Computed values

According to LDA, GaN in the flat-layer P6_3/mmc-type hexagonal structure (planarity imposed), with Mg on 4.17% and Ta on 2.08% of cation sites (stress-free, Ga45Mg2TaN48 SQS supercell, one configuration) (remark: not checked against measurements) has an a-axis lattice constant of 3.294 Å and a c-axis lattice parameter of 4.653 Å.
According to r2SCAN+rVV10, zinc blende AlN co-doped with 12.5% Be and 12.5% Ti on the cation sites (stress-free, Al36Be6Ti6N48 SQS supercell, one configuration) (remark: not checked against measurements) has an a-axis lattice constant of 4.353 Å.
According to r2SCAN+rVV10, a (111)-stacked superlattice of perovskite-structured CaTiO3 and CaHfO3 (period of 1 + 1 cation planes, relaxed to zero stress, P21/c, pseudocubic frame with a ≤ b ≤ c) (remark: not checked against measurements) has an a-axis lattice constant of 3.887 Å, a lattice parameter b of 3.899 Å, a c-axis lattice constant of 3.899 Å, a volume per f.u. of 59.08 Å³, a mean octahedron–anion–octahedron bond angle of 149.8 ° and a greatest deviation of any interaxial angle from 90° of 1.5 °.
At the PBEsol level, wurtzite GaN with Lu on 33.3% of the cation sites ((0001) film at +2% biaxial strain, one quasi-random Ga32Lu16N48 cell) (remark: not checked against measurements) shows an a-axis lattice constant of 3.426 Å and a c-axis lattice parameter of 5.149 Å.
According to PBEsol, Si/Ce co-substituted Pca2₁ Hf0.5Zr0.5O2 (Si on 3.12% of cation sites, Ce on 3.12% of cation sites) (stress-free, Hf15Zr15SiCeO64 SQS supercell, one configuration) (remark: not checked against measurements) has an a-axis lattice constant of 5.243 Å, a lattice constant b of 5.031 Å and a c-axis lattice parameter of 5.067 Å.
According to RPBE, ZrAl3 (space group I4/mmm) (D023 structure) has a cell parameter a of 4.041 Å and a c-axis lattice parameter of 17.424 Å.
At the PBEsol level, zinc blende GaN with Ca on 18.8% of the cation sites and compensating vacancies on 6.25% of the N sites (stress-free, one quasi-random Ga39Ca9N45 cell) (remark: not checked against measurements) shows an a-axis lattice constant of 4.622 Å.
At the PBEsol level, zinc blende GaN with Zn on 8.33% of the cation sites and Sn on 8.33% of the cation sites (stress-free, one quasi-random Ga40Zn4Sn4N48 cell) (remark: not checked against measurements) shows an a-axis lattice constant of 4.541 Å.
At the r2SCAN level, Mg+W co-substituted rocksalt GaN (cation-site fractions: 37.5% Mg, 12.5% W) (stress-free, Ga24Mg18W6N48 SQS supercell, one configuration) (remark: not checked against measurements) shows an a-axis lattice constant of 4.304 Å.
According to PBEsol, halite-structure MgO with 2 Nb plus 6 Li on the Mg sublattice, 16 formula units per cell (lowest arrangement found, stress-free, space group Fmmm, pseudocubic axes a ≤ b ≤ c) (remark: not checked against measurements) has an a-axis lattice constant of 4.148 Å, a lattice parameter b of 4.243 Å, a c-axis lattice constant of 4.243 Å, a volume per f.u. of 18.67 Å³ and a greatest deviation of any interaxial angle from 90° of 0.3 °.
According to LDA, a perovskite SrZrO3 supercell of 8 formula units with 1 Sr replaced by La and another 1 by Li (lowest-energy configuration found, zero stress, space group Pm, pseudocubic axes with a ≤ b ≤ c) (remark: not checked against measurements) has an a-axis lattice constant of 4.034 Å, a lattice parameter b of 4.042 Å, a c-axis lattice constant of 4.047 Å, a volume per f.u. of 65.98 Å³, a mean octahedron–anion–octahedron bond angle of 152.1 ° and a greatest deviation of any interaxial angle from 90° of 1.0 °.
At the PBEsol level, ZB ZnO containing silicon dopants on 2.08% of cation sites and compensating cation vacancies at a site fraction of 2.08% (stress-free, Zn46SiO48 SQS supercell, one configuration) (remark: not checked against measurements) shows an a-axis lattice constant of 4.542 Å.